Formula & Space group & System & Theory & Calculated widest gap in the density of states around EF [eV] & Calculated HOMO-LUMO gap [eV] \\
\hline
CdZn3STe3 & Pm & neutral S vacancy (next to 2 Cd and 2 Zn), 32-atom cell & DD-r2SCANH & 1.788 & 1.788 \\